Calculated properties

HSE06+D3 run on Zn2TaN3 (Cmc21) finished: magnetic moment = 0.00 μB per atom
r2SCAN meta-GGA run on BaPb3ZnF10 (Cm, monoclinic) finished: magnetic moment = 0.00 μB per atom